Simulation summary

AM05 predicts that Mn4FePtNi4 in P4mm (+1.6% biaxial strain in the (001) plane) has a magnetic moment per atom of 1.9 μB/atom.
PBE0@PBE gives AsTaO4 in P-4m2 a calculated band-gap energy of 2.5 eV.
HLE17 gives CsRbO2 in C2/c (on the lattice of CsKO2) a directionally averaged hole effective mass (harmonic mean) of 5.131 m₀.
evGW@r2SCAN gives SiSn in P-3m1 (-2% uniaxial strain along [11-20]) (remark: doubtful) a calculated band-gap energy of 0.6 eV.